{"compound": "tetragonal Cu2SiTe4Zn", "space_group": "I-42m, No. 121", "method": "HSE06 with spin-orbit coupling", "fraction of the CBM spin texture along a single axis (HSE06) [%]": 53, "overall uniaxial spin fraction at the conduction band minimum in HSE06 [%]": 50, "valley splitting at the valence band maximum (HSE06) [meV]": 0.000, "offset of the smallest direct gap above the band gap from the HSE06 hybrid functional with spin-orbit interaction [eV]": 0.13}